{"formula": "CsAlTiO4", "sg": "Imm2", "xc": "HSE06 hybrid DFT", "computed band gap [eV]": 5.80}
{"formula": "LiTa4O8", "sg": "Cm", "xc": "r2SCAN meta-GGA", "computed band gap [eV]": 0.00}
{"formula": "Ca2Ir5InSi2", "sg": "P4/mbm", "xc": "r2SCAN meta-GGA", "computed band gap [eV]": 0.00}
{"formula": "RbCrOsO6", "sg": "P312", "xc": "HSE06 hybrid DFT", "computed band gap [eV]": 1.20}
{"formula": "Rb2SiSe2S", "sg": "C2/m", "xc": "HSE06 hybrid DFT", "computed band gap [eV]": 3.47}
{"formula": "Ag2Al2TeS3", "sg": "C2", "xc": "HSE06 hybrid DFT", "computed band gap [eV]": 2.60}
{"formula": "Pb3SnSe4", "sg": "P4/mmm", "xc": "HSE06 hybrid DFT", "computed band gap [eV]": 0.14}
{"formula": "RbKSiOSeS", "sg": "P-1", "xc": "HSE06 hybrid DFT", "computed band gap [eV]": 4.08}